{"formula": "interstitial H in amorphous In-Ga-Zn oxide (In:Ga:Zn = 4:2:3)", "case": "168-atom sample no. 6", "xc": "r2SCAN + transition-state theory", "remark": "a learned potential made the glass; not checked against measurements", "ratio of the proton's diffusivity to the deuteron's (at 100 °C)": 1.7, "ratio of the proton's diffusivity to the deuteron's (at 200 °C)": 1.5, "ratio of the proton's diffusivity to the deuteron's (at 300 °C)": 1.5, "ratio of the proton's diffusivity to the deuteron's (at 400 °C)": 1.4}